Crystal; Space group; Theory; Result
tetragonal AgHf2; I4/mmm; DFT-r2SCAN; "mean Bader basin volume (Hf) 18.4 Å³; mean Bader basin volume (Ag) 23.2 Å³"
hexagonal Bi5TiY3; P63/mcm; r2SCAN+rVV10; "mean Bader basin volume (Y) 17.4 Å³; mean Bader basin volume (Ti) 12.9 Å³; mean Bader basin volume (Bi) 35.6 Å³"
LiAg2Cl4; Imma; DFT-r2SCAN; "mean Bader basin volume (Li) 3.8 Å³; mean Bader basin volume (Ag) 19.7 Å³; mean Bader basin volume (Cl) 28.5 Å³"
monoclinic UNa2B2O7; C2/c; DFT-r2SCAN; "mean Bader basin volume (Na) 8.6 Å³; mean Bader basin volume (U) 14.6 Å³; mean Bader basin volume (B) 1.6 Å³; mean Bader basin volume (O) 16.3 Å³"
monoclinic Zn2Ni5Mn2; C2/m; DFT-r2SCAN; "mean Bader basin volume (Mn) 10.7 Å³; mean Bader basin volume (Ni) 12.4 Å³; mean Bader basin volume (Zn) 11.5 Å³"
orthorhombic AlPdSc; Pnma; DFT-r2SCAN; "mean Bader basin volume (Sc) 11.5 Å³; mean Bader basin volume (Pd) 30.5 Å³; mean Bader basin volume (Al) 10.7 Å³"
Bi2TiO5; C2/c; DFT-r2SCAN; "mean Bader basin volume (Bi) 19.1 Å³; mean Bader basin volume (Ti) 8.5 Å³; mean Bader basin volume (O) 16.6 Å³"
trigonal ZrHfP2; P-3m1; DFT-r2SCAN; "mean Bader basin volume (Hf) 13.3 Å³; mean Bader basin volume (Zr) 13.6 Å³; mean Bader basin volume (P) 23.2 Å³"
cubic Mn6La4O19; I23; r2SCAN+U; "mean Bader basin volume (La) 17.7 Å³; mean Bader basin volume (Mn) 6.5 Å³; mean Bader basin volume (O) 12.0 Å³"
tetragonal CuRh2Ca3; P4/mmm; DFT-r2SCAN; "mean Bader basin volume (Rh) 27.9 Å³; mean Bader basin volume (Cu) 26.6 Å³; mean Bader basin volume (Ca) 13.3 Å³"
rhombohedral PtRu3Sc4; R-3m; DFT-r2SCAN; "mean Bader basin volume (Sc) 9.9 Å³; mean Bader basin volume (Ru) 22.4 Å³; mean Bader basin volume (Pt) 25.0 Å³"
rhombohedral AuCs8I4Cl3; R-3m; r2SCAN+rVV10; "mean Bader basin volume (Cs) 41.1 Å³; mean Bader basin volume (Au) 50.4 Å³; mean Bader basin volume (I) 62.5 Å³; mean Bader basin volume (Cl) 41.1 Å³"